First-principles data

Formula, Symmetry, Theory, Computed band gap [eV]
Ag2ZnSiS3Se, Cm, DFT (PBEsol), 0.87
CuGeSb, P2_13, HSE06 hybrid DFT, 0.00